Crystal, Space group, Case, Theory, Remark, Result
In3AsP2, Cc, electrons, r2SCAN + SOC, -, (S²σ/τ)_max at T = 300 K 0.90 ×10¹⁰ W/(m K² s); (S²σ/τ)_max at T = 600 K 2.5 ×10¹⁰ W/(m K² s); (S²σ/τ)_max at T = 900 K 4.7 ×10¹⁰ W/(m K² s)
aluminum thiophosphate, P-42c, holes, r2SCAN + SOC, -, (S²σ/τ)_max at T = 300 K 7.4 ×10¹⁰ W/(m K² s); (S²σ/τ)_max at T = 600 K 14 ×10¹⁰ W/(m K² s); (S²σ/τ)_max at T = 900 K 16 ×10¹⁰ W/(m K² s)
SrCuSeF, P4/nmm, holes, r2SCAN + SOC, -, (S²σ/τ)_max at T = 300 K 13 ×10¹⁰ W/(m K² s); (S²σ/τ)_max at T = 600 K 28 ×10¹⁰ W/(m K² s); (S²σ/τ)_max at T = 900 K 38 ×10¹⁰ W/(m K² s)
Sr3YRhO6, R-3c, electrons, r2SCAN + SOC, "The electrons are so heavy that they may hop rather than move in bands, which the calculation assumes", (S²σ/τ)_max at T = 300 K 17 ×10¹⁰ W/(m K² s); (S²σ/τ)_max at T = 600 K 21 ×10¹⁰ W/(m K² s); (S²σ/τ)_max at T = 900 K 19 ×10¹⁰ W/(m K² s)
Ba3P4, Fdd2, holes, r2SCAN + SOC, "The undoped crystal's own electrons and holes change the coefficient by 10 μV/K or more up to 10¹⁸ per cm³ at 600 K and up to 10¹⁹ at 900 K, and the second set's often at heavier doping and lower temperature too. Those values, of which some even have their sign reversed, hang on the gap, and on giving electrons and holes the same relaxation time. r2SCAN usually makes a gap too narrow. HSE06 gives these bands a gap of 1.09 eV", (S²σ/τ)_max at T = 300 K subject to abs(S) ≥ 100 μV/K 3.7 ×10¹⁰ W/(m K² s)
Sr3Be2O5, P21/c, electrons, r2SCAN + SOC, -, (S²σ/τ)_max at T = 300 K 2.9 ×10¹⁰ W/(m K² s); (S²σ/τ)_max at T = 600 K 8.0 ×10¹⁰ W/(m K² s); (S²σ/τ)_max at T = 900 K 15 ×10¹⁰ W/(m K² s)
Ba2CaS3, P-3m1, electrons, HSE06 + SOC, -, (S²σ/τ)_max at T = 300 K 10 ×10¹⁰ W/(m K² s); (S²σ/τ)_max at T = 600 K 29 ×10¹⁰ W/(m K² s); (S²σ/τ)_max at T = 900 K 50 ×10¹⁰ W/(m K² s)
KErO2, R-3m, electrons, r2SCAN + SOC, -, (S²σ/τ)_max at T = 300 K 11 ×10¹⁰ W/(m K² s); (S²σ/τ)_max at T = 600 K 34 ×10¹⁰ W/(m K² s); (S²σ/τ)_max at T = 900 K 65 ×10¹⁰ W/(m K² s)
Ca2GaGeP, P21/m, electrons, r2SCAN + SOC, "The undoped crystal's own electrons and holes change the coefficient by 10 μV/K or more up to 10¹⁹ per cm³ at 300 K, up to 10²⁰ at 600 K and up to 10²⁰ at 900 K, and the second set's often at heavier doping and lower temperature too. Those values, of which some even have their sign reversed, hang on the gap, and on giving electrons and holes the same relaxation time. r2SCAN usually makes a gap too narrow. HSE06 gives these bands a gap of 0.34 eV", (S²σ/τ)_max at T = 300 K 17 ×10¹⁰ W/(m K² s); (S²σ/τ)_max at T = 600 K 35 ×10¹⁰ W/(m K² s); (S²σ/τ)_max at T = 900 K 43 ×10¹⁰ W/(m K² s)
Ag2CdSiTe2Se2, Fmm2, electrons, HSE06 + SOC, -, (S²σ/τ)_max at T = 300 K subject to abs(S) ≥ 100 μV/K 1.4 ×10¹⁰ W/(m K² s); (S²σ/τ)_max at T = 600 K subject to abs(S) ≥ 100 μV/K 4.1 ×10¹⁰ W/(m K² s); (S²σ/τ)_max at T = 900 K subject to abs(S) ≥ 100 μV/K 15 ×10¹⁰ W/(m K² s)
potassium hexafluoroaurate, R-3m, electrons, HSE06 + SOC, -, (S²σ/τ)_max at T = 300 K 33 ×10¹⁰ W/(m K² s); (S²σ/τ)_max at T = 600 K 42 ×10¹⁰ W/(m K² s); (S²σ/τ)_max at T = 900 K 40 ×10¹⁰ W/(m K² s)
Tl2PdSe2, Pbam, electrons, r2SCAN + SOC, "The undoped crystal's own electrons and holes change the coefficient by 10 μV/K or more up to 10²⁰ per cm³ at 300 K, up to 10²¹ at 600 K and up to 10²¹ at 900 K, and the second set's often at heavier doping and lower temperature too. Those values hang on the overlap, and on giving electrons and holes the same relaxation time. r2SCAN can close a real gap. HSE06 gives these bands a gap of 0.11 eV", (S²σ/τ)_max at T = 600 K subject to abs(S) ≥ 100 μV/K 49 ×10¹⁰ W/(m K² s); (S²σ/τ)_max at T = 900 K subject to abs(S) ≥ 100 μV/K 58 ×10¹⁰ W/(m K² s)